{"formula": "SrScCuTe3", "sg": "Cmcm, No. 63", "case": "V_Cu^0 defect, 36-atom cell, from the pure elements", "xc": "DFT-HSE06", "remark": "doubtful: it includes the strain energy of another functional's geometry", "ΔEf [eV]": 0.96}